gaseous InCl(OH2), name: aquachloroindium by ωB97M-V//ωB97X-D3(BJ) => In 5s share of the orbital emptied by vertical ionization 49 %, Cl 3p share of the orbital emptied by vertical ionization 35 %, In 5p share of the orbital emptied by vertical ionization 11 %, root-mean-square radius of the orbital emptied by vertical ionization 2.0 Å